Computed values

Sr6Fe(CN2)2N3 in P2_12_12, #18 was studied in DFT-r2SCAN, where its formation energy equals -0.86 eV per atom.

Within r2SCAN+U, BiCoO(PO4) in P2_1/c, #14 is found to have a formation energy of -1.97 eV per atom.

Within r2SCAN+rVV10, Cd2TeS in I-42d is found to have a formation energy of -0.63 eV per atom.

Within DFT-r2SCAN, LiSr2CoN2 in P42/mnm is found to have a formation energy of -0.66 eV per atom.

Within DFT-r2SCAN, Ba3SrTa2O9 in P6_3/mmc, #194 is found to have a formation energy of -3.26 eV per atom.

Within r2SCAN+rVV10, Mg2CdSeS2 in Cmc2_1, #36 is found to have a formation energy of -1.32 eV per atom.

LiReO2F4 in P-42_1m, #113 was studied in r2SCAN+rVV10, where its formation energy equals -2.45 eV per atom.

Within DFT-r2SCAN, Ga2Ti2O7 in P21/c is found to have a formation energy of -2.67 eV per atom.

BaU2O7 in I41/amd was studied in DFT-r2SCAN, where its formation energy equals -3.38 eV per atom. Experiment gives BaU2O7 (I41/amd) a formation enthalpy of -3237.2 kJ/mol, or -3.3551 eV/atom (298.15 K, solution calorimetry).

Within r2SCAN+U, SrMnGe2O6 in C2/c is found to have a formation energy of -2.32 eV per atom.

PbLa3VO8 in Cmcm, #63 was studied in DFT-r2SCAN, where its formation energy equals -3.16 eV per atom.

Within DFT-r2SCAN, LaYCu2O4 in P-3m1 is found to have a formation energy of -2.51 eV per atom.

CaLaPd in I4mm, #107 was studied in DFT-r2SCAN, where its formation energy equals -0.48 eV per atom.

ZrSiSe in P4/nmm was studied in DFT-r2SCAN, where its formation energy equals -1.21 eV per atom.

Ba2MgSeO6 in Fm-3m, #225 was studied in DFT-r2SCAN, where its formation energy equals -2.23 eV per atom.

rhombohedral bismuth triiodide was studied in r2SCAN+rVV10, where its formation energy equals -0.51 eV per atom. When it is measured, the formation enthalpy is -151 kJ/mol (298 K).

Cu2CdSiSe2S2 in Fmm2, #42 was studied in DFT-r2SCAN, where its formation energy equals -0.55 eV per atom.

Ca2BiScO6 in P2_1/c, #14 was studied in DFT-r2SCAN, where its formation energy equals -2.68 eV per atom.

Within r2SCAN+rVV10, CaBr2·6H2O in P321, #150 is found to have a formation energy of -1.28 eV per atom. As measured, it has a formation enthalpy of -597.2 kcal/mol for CaBr2(H2O)6 (298 K).

Within r2SCAN+rVV10, Ba2MnAs2 in Ibam, #72 is found to have a formation energy of -1.19 eV per atom.

Ag3SnF7 in Cm, #8 was studied in DFT-r2SCAN, where its formation energy equals -1.87 eV per atom.

CdCN3H6Br3 (guanidinium tribromocadmate) in C2/c, #15 was studied in r2SCAN+rVV10, where its formation energy equals -0.56 eV per atom.

Within r2SCAN+rVV10, Li2Sn(OH)6·2H2O in P2_1/c, #14 is found to have a formation energy of -1.40 eV per atom.

PdCuAsO in P4/nmm, #129 was studied in DFT-r2SCAN, where its formation energy equals -0.34 eV per atom.